Simulation summary

When an O vacancy near the interface of amorphous Al2O3 on single-layer MoS2 (6.2 Å into the amorphous Al2O3 from interface 1, total charge +1, reaction: H in the O vacancy → the vacancy + H on a nearby anion) is calculated with r2SCAN+rVV10 (remark: one path at one site in one model; not checked against measurements), the forward activation energy is 3.05 eV, the barrier height for the reverse reaction is 0.77 eV and the reaction energy (negative = exothermic) is 2.28 eV.

We ran RPBE//rev-vdW-DF2 on the reaction SiCl4* → SiCl3* + Cl* on Ni-terminated δ-Ni2Si(100) (axes b < a < c) precovered with 2.9 PF3 per nm² (1.05 nm² cell) (remark: the layer rearranges into a higher form than its reference, and a lower one may exist; the saddle is mainly another motion than the bond's breaking; the reactant is unbound in this method, so this means little) and found that its Ea from the adsorbed reactant is 0.87 eV.

When a regular (non-defect) O atom near the HfO2-on-Si(001) interface (0.0 Å into the Si from interface 1, the upper (001) face of Si against HfO2, total charge +1, reaction: H in a bond of the channel → H on the interface's O) is calculated with r2SCAN (remark: one path at one site in one model; an end point may not be fully relaxed; the products have a lower arrangement; not checked against measurements), the barrier height for the reverse reaction is 0.68 eV and the reaction energy (negative = exothermic) is 1.05 eV.

We ran ωB97M-V//ωB97X-D3(BJ) on the gas-phase ligand exchange Rh(C2H4)2(acac) + SiH2Cl2 → Rh(C2H4)2Cl + SiH2ClOC(CH3)(CHC(CH3)(O)) (acac: acetylacetonate) and found that its ratio of the Eckart tunneling-corrected to the uncorrected rate constant for the highest TS at 100 °C is 1, its ratio of the Eckart tunneling-corrected to the uncorrected rate constant for the highest TS at 200 °C is 1, its ratio of the Eckart tunneling-corrected to the uncorrected rate constant for the highest TS at 300 °C is 1 and its ratio of the Eckart tunneling-corrected to the uncorrected rate constant for the highest TS at 400 °C is 1.